Computed values

Q: What does HISS give for O_i near the a-HfO2/a-In2O3 interface (0.0 Å into the amorphous HfO2 from interface 1, bonded to 1 Hf + 2 O at charge +2, bonded to 2 Hf + 1 In at charge -2) (remark: one site in one model; not converged with the cell's size; the same calculation in HSE06 missed its lab check)?
A: The (+2/+1) charge transition level above the VBM of amorphous In2O3 is 1.34 eV.